Calculated properties

[r2SCAN+rVV10] a-Al2O3 with a surface OH coverage of 7.2 per nm², reaction O-H* + WCl5 → O-WCl4* + HCl at a full inhibitor layer of bis(dimethylamino)dimethylsilane (bound by SiMe2(NMe2)2 + H* → SiC4H12N* + C2H7N; 1.8 per nm²), 1.11 nm² surface unit cell (remark: not checked against measurements; one patch of a glass that a learned potential made; the slab has a lower form; the top may be a constrained point on the way into the layer): TS energy relative to separated reactants = -0.36 eV, ΔETS = ETS(with inhibitor) − ETS(without inhibitor), best site on each surface = 1.04 eV
[r2SCAN+rVV10] bare W(110), reaction SiH(NMe2)3 → SiH(NMe2)2* + NMe2* (SiH(NMe2)3 = tris(dimethylamino)silane) at a full inhibitor layer of butanethiol (bound by BuSH → C4H9S* + ½ H2; 6.1 per nm²), less one molecule per cell,, 1.48 nm² cell (remark: not checked against measurements; from a constrained structure, not a true saddle; the inhibitors move aside, over an unknown barrier; the reference layer relaxed to a lower form): TS energy relative to separated reactants = 3.96 eV, activation barrier from the adsorbed state = 4.49 eV, ΔETS = ETS(with inhibitor) − ETS(without inhibitor), best site on each surface = 6.05 eV
[rev-vdW-DF2//r2SCAN+rVV10] clean (111) surface of copper, reaction [C2H2N3]* + Ru(tmm)(CO)3 → [C2H2N3]Ru(tmm)(CO)2* + CO (Ru(tmm)(CO)3 = tricarbonyl(trimethylenemethane)ruthenium) at a full inhibitor layer of 1,2,4-triazole (bound by triazole → C2H2N3* + ½ H2; 5.4 per nm²), 1.48 nm² surface unit cell (remark: not checked against measurements; an unconfirmed saddle): TS energy relative to separated reactants = 0.90 eV, activation barrier from the adsorbed state = 1.31 eV
[rev-vdW-DF2//r2SCAN+rVV10] aminated m-HfO2(001) slab carrying bridge-bonded NH2 (3.8 nm⁻²) and bridge-bonded OH (3.8 nm⁻²), reaction O-H* + MoO2Cl2 → O-MoO2Cl* + HCl at a full inhibitor layer of aniline (bound by aniline + NH2* → C6H6N* + NH3; 3.8 per nm²), 1.06 nm² surface unit cell (remark: not checked against measurements; from a constrained structure, not a true saddle; the slab has a lower form): TS energy relative to separated reactants = 1.33 eV, activation barrier from the adsorbed state = 1.75 eV, ΔETS = ETS(with inhibitor) − ETS(without inhibitor), best site on each surface = 1.86 eV
[ωB97M-V//r2SCAN+rVV10] amorphous SiO2 with 4.1 OH per nm², reaction Co(CO)3(NO) → Co(CO)2(NO)* + CO at a full inhibitor layer of (dimethylamino)trimethylsilane (bound by SiMe3(NMe2) + H* → SiC3H9* + C2H7N; 2.8 per nm²), less one molecule per cell,, 1.45 nm² cell (remark: not checked against measurements; from a constrained structure, not a true saddle; its electronic state is in doubt; one patch of a glass that a learned potential made; the slab has a lower form): TS energy relative to separated reactants = 0.56 eV, activation barrier from the adsorbed state = 1.18 eV, ΔETS = ETS(with inhibitor) − ETS(without inhibitor), best site on each surface = 0.15 eV
[r2SCAN+rVV10] amorphous Ta2O5 with 4.7 OH per nm², carrying the product of Ru(PhEt)(Et-chd) → RuC8H12* + C8H10* (and then C8H10 leaves to the gas), reaction Ru(Et-chd)* + H2 → RuH(Et-chd·H)*, 1.27 nm² cell (remark: not checked against measurements; a barrierless path may exist; a lower path may exist; one patch of a glass that a learned potential made; the precursor's own reaction is doubtful; the slab has a lower form): TS energy relative to separated reactants = 0.55 eV, largest local barrier along the path, from an on-path minimum = 0.97 eV
[rev-vdW-DF2//r2SCAN+rVV10] clean (111) surface of rhodium, reaction MoCl5 → MoCl4* + Cl* at a full inhibitor layer of (dimethylamino)trimethylsilane (bound by SiMe3(NMe2) → SiC5H14N* + ½ H2; 2.0 per nm²), 0.99 nm² surface unit cell (remark: not checked against measurements; an unconfirmed saddle; its electronic state is in doubt; r2SCAN+rVV10's magnetism here may be an artefact; the inhibitors move aside, over an unknown barrier): TS energy relative to separated reactants = -3.15 eV, activation barrier from the adsorbed state = 0.33 eV, ΔETS = ETS(with inhibitor) − ETS(without inhibitor), best site on each surface = 1.02 eV
[optB88-vdW//r2SCAN+rVV10] TiN (100), bare, reaction [C4H9S]* + ZnEt2 → Et* + [C4H9S]ZnEt (ZnEt2 = diethylzinc) at a full inhibitor layer of butanethiol (bound by BuSH → C4H9S* + ½ H2; 5.6 per nm²), 1.78 nm² surface unit cell (remark: not checked against measurements; from a constrained structure, not a true saddle; the products lie above the transition state; the reference layer relaxed to a lower form; the top may be a constrained point on the way into the layer): TS energy relative to separated reactants = 1.43 eV
[r2SCAN+rVV10] clean (0001) surface of ruthenium, reaction Hf(MeCp)2Me2 → C14H19Hf* + H* (by C-H scission; Hf(MeCp)2Me2 = dimethylbis(methylcyclopentadienyl)hafnium) at a full inhibitor layer of (dimethylamino)trimethylsilane (bound by SiMe3(NMe2) → SiC5H14N* + ½ H2; 1.9 per nm²), 1.57 nm² surface unit cell (remark: not checked against measurements; the inhibitors move aside, over an unknown barrier): TS energy relative to separated reactants = 0.66 eV, activation barrier from the adsorbed state = 1.41 eV, ΔETS = ETS(with inhibitor) − ETS(without inhibitor), best site on each surface = 3.38 eV, energy of the adsorbed products relative to the separated reactants = -0.13 eV
[rev-vdW-DF2//r2SCAN+rVV10] clean (0001) surface of cobalt, reaction Ru(tmm)(CO)3 → Ru(tmm)(CO)2* + CO* (Ru(tmm)(CO)3 = tricarbonyl(trimethylenemethane)ruthenium) at a full inhibitor layer of butylphosphonic acid (bound by BuPO3H2 → PC4H10O3* + ½ H2; 5.4 per nm²), 1.47 nm² surface unit cell (remark: not checked against measurements; a surface atom is drawn up, over an unknown barrier; from a constrained structure, not a true saddle): TS energy relative to separated reactants = 4.35 eV, activation barrier from the adsorbed state = 4.63 eV, ΔETS = ETS(with inhibitor) − ETS(without inhibitor), best site on each surface = 6.75 eV
[optB88-vdW//r2SCAN+rVV10] Cu native-oxide surrogate, Cu2O(100) with 5.6 bridging OH per square nanometer, reaction O-[C6H11]* + HfCl4 → O-HfCl3* + [C6H11]Cl at a full inhibitor layer of 3-hexyne (bound by hexyne + H* → C6H11*; 2.8 per nm²), 1.43 nm² surface unit cell (remark: not checked against measurements; a higher saddle may lie on the way; an unconfirmed saddle): TS energy relative to separated reactants = 1.98 eV, activation barrier from the adsorbed state = 3.04 eV
[optB88-vdW//r2SCAN+rVV10] hydroxylated (0001) face of hexagonal wurtzite ZnO with OH in bridging positions at 5.6 groups per nm², reaction O-H* + Ru(EtCp)2 → O-Ru(EtCp)* + EtCpH (Ru(EtCp)2 = bis(ethylcyclopentadienyl)ruthenium) at a full inhibitor layer of aniline (bound by aniline + OH* → C6H6N* + H2O; 4.9 per nm²), less one molecule per cell,, 1.44 nm² surface unit cell (remark: not checked against measurements; from a constrained structure, not a true saddle; the polar slab has an unscreened field): TS energy relative to separated reactants = 4.80 eV, activation barrier from the adsorbed state = 5.69 eV, ΔETS = ETS(with inhibitor) − ETS(without inhibitor), best site on each surface = 4.20 eV
[r2SCAN+rVV10] clean (110) surface of molybdenum, reaction [C4H12O3Si]* + Mo(CO)6 → [C4H12O3Si]Mo(CO)5* + CO at a full inhibitor layer of butyltrihydroxysilane (bound by Si(nBu)(OH)3 → SiC4H11O3* + ½ H2; 5.2 per nm²), less one molecule per cell,, 1.54 nm² surface unit cell (remark: not checked against measurements; from a constrained structure, not a true saddle; the reference layer relaxed to a lower form): TS energy relative to separated reactants = 4.50 eV, activation barrier from the adsorbed state = 4.97 eV
[rev-vdW-DF2//r2SCAN+rVV10] hydroxylated rutile SnO2 (110) slab with 4.7 terminal OH/nm² and 4.7 bridging OH/nm², reaction O-[C3H9Si]* + HfCl4 → O-HfCl3* + [C3H9Si]Cl at a full inhibitor layer of (dimethylamino)trimethylsilane (bound by SiMe3(NMe2) + H* → SiC3H9* + C2H7N; 2.3 per nm²), 1.29 nm² surface unit cell (remark: not checked against measurements; sensitive to the slab's thickness; the top may be a constrained point on the way into the layer): TS energy relative to separated reactants = 1.29 eV
[optB88-vdW//r2SCAN+rVV10] β-Si3N4(0001) with 6.0 OH and 6.0 NH per nm², carrying the product of O-H* + Ru(EtCp)(dmpd) → O-Ru(EtCp)* + Hdmpd, reaction Ru(EtCp)* + H2 → RuH* + EtCpH, 1.50 nm² cell (remark: not checked against measurements; a lower path may exist; the reference surface relaxed to a lower form; the slab has a lower form): TS energy relative to separated reactants = 0.91 eV
[r2SCAN+rVV10] a-MoO3 surface (4.1 OH nm⁻²) representing the native oxide of molybdenum, reaction Ru(EtCp)(dmpd) → RuC14H20* (in which its Ru-C bond parts; Ru(EtCp)(dmpd) = (2,4-dimethylpentadienyl)(ethylcyclopentadienyl)ruthenium), 1.46 nm² surface unit cell (remark: this method missed its lab check on barriers; a spin crossing wasn't calculated; an approximate top, which may be no true saddle; its electronic state is in doubt; one patch of a glass that a learned potential made; the path was followed in a higher electronic state): TS energy relative to separated reactants = -0.92 eV
[optB88-vdW//r2SCAN+rVV10] uncovered cubic TaN(100) in a distorted form, reaction Hf(NMe2)4 → Hf(NMe2)3* + NMe2* (Hf(NMe2)4 = tetrakis(dimethylamido)hafnium) at a full inhibitor layer of ethanol (bound by EtOH → C2H5O* + ½ H2; 7.8 per nm²), less one molecule per cell,, 1.54 nm² surface unit cell (remark: not checked against measurements; a structure isn't fully relaxed; from a constrained structure, not a true saddle; its electronic state is in doubt; the ideal slab's distortion is peculiar to this cell; the inhibitors move aside, over an unknown barrier): TS energy relative to separated reactants = 3.12 eV, activation barrier from the adsorbed state = 4.01 eV, ΔETS = ETS(with inhibitor) − ETS(without inhibitor), best site on each surface = 5.96 eV
[rev-vdW-DF2//r2SCAN+rVV10] Si(100)-(2×1), with one H on each dimer atom, carrying the product of Si-H* + MoO2Cl2 → Si-MoO2Cl* + HCl (with one of its O inserted into a bond of the surface), reaction MoOCl(μ-O)* + H2 → MoHO(μ-O)* + HCl, 1.18 nm² surface unit cell (remark: not checked against measurements; a barrierless path may exist; a lower path may exist; a spin crossing wasn't calculated; a structure isn't fully relaxed; the precursor's own reaction is doubtful): TS energy relative to separated reactants = 1.21 eV
[RPBE//r2SCAN+rVV10] bare Pt(111), reaction MoO2(acac)2 → MoO2(acac)* + acac* (MoO2(acac)2 = bis(acetylacetonato)dioxomolybdenum), 1.67 nm² cell (remark: r2SCAN+rVV10 missed its lab check on barriers; a lower path may exist; a structure isn't fully relaxed; its electronic state is in doubt; the saddle covers only part of the step): TS energy relative to separated reactants = 2.63 eV